Simulation summary

With rev-vdW-DF2, we obtain for sulfur replacing one silicon atom 4.6 Å beneath the C54-phase TiSi2(131) surface terminated by silicon and titanium (axes a < b < c) a height of S above the clean surface's top atoms of -4.55 Å, a displacement of S from the lattice site of 0.04 Å, a distance from S to the nearest Ti of 2.47 Å, a distance from S to the nearest Si of 2.67 Å, a Bader charge of S of -1.07 e and a largest displacement of a host atom of 0.17 Å.
With rev-vdW-DF2, we obtain for one sulfur atom incorporated on the silicon sublattice of Ti5Si3 at 5.1 Å below the Si/Ti-terminated (0001) face (remark: not fully relaxed) a height of S above the clean surface's top atoms of -5.17 Å, a displacement of S from the lattice site of 0.09 Å, a distance from S to the nearest Ti of 2.50 Å, a Bader charge of S of -1.53 e and a largest displacement of a host atom of 0.09 Å.